According to MACE-MPA-0 (machine-learned potential), KYHf$_2$O$_6$ (potassium yttrium hafnium oxide) in Fm$\bar{3}$m (remark: without LO-TO splitting) has a top zone-centre optical mode of 861 cm^-1.